Simulation summary

crystal; symmetry; functional; result
monoclinic Li2Cu2TeO6; C2/m; r2SCAN+U; "number of 3d electrons per copper atom in filled states 9.2; VBM-referenced center of mass of the occupied Cu 3d partial DOS -3.25 eV; number of 5s electrons per tellurium atom in filled states 0.7; VBM-referenced center of mass of the occupied Te 5s partial DOS -9.68 eV; number of 5p electrons per tellurium atom in filled states 1.3; VBM-referenced center of mass of the occupied Te 5p partial DOS -5.71 eV"
monoclinic Ba2Zn2As2O; C2/m; r2SCAN meta-GGA; "number of 4p electrons per arsenic atom in filled states 4.8; VBM-referenced center of mass of the occupied As 4p partial DOS -1.87 eV; number of 2p electrons per oxygen atom in filled states 5.3; VBM-referenced center of mass of the occupied O 2p partial DOS -3.48 eV"
tetragonal ZrIr4Sn6; I-42m; r2SCAN meta-GGA; "number of 4d electrons per zirconium atom in filled states 2.8; E_F-referenced center of mass of the occupied Zr 4d partial DOS -2.61 eV; number of 5d electrons per iridium atom in filled states 8.2; E_F-referenced center of mass of the occupied Ir 5d partial DOS -3.44 eV; number of 5s electrons per tin atom in filled states 1.4; E_F-referenced center of mass of the occupied Sn 5s partial DOS -8.37 eV"
monoclinic Cs2(OH)F; P21/m; r2SCAN meta-GGA; "number of 2p electrons per fluorine atom in filled states 5.8; VBM-referenced center of mass of the occupied F 2p partial DOS -1.64 eV"